Computed values

Compound; Symmetry; Case; Method; Result
In4N3Sb; P3m1; -; LDA; density of states within about 0.2 eV of the Fermi level 0.194 states/eV per atom
CuNi₂Sn; P4/mmm; -; MS2; density of states within about 0.4 eV of the Fermi level 0.492 states/eV per atom
SrAg2PbS4; I-42m; +1.5% uniaxial strain along [100]; PET-MAD-S 1.6 (machine-learned potential); "energy relative to the unstrained cell 1.355 meV/atom; uniaxial stress, positive in tension 1.232 GPa"
LiVN₂; I-42d; -; revTPSS; hole mass (harmonic mean over directions) 1.396 m_e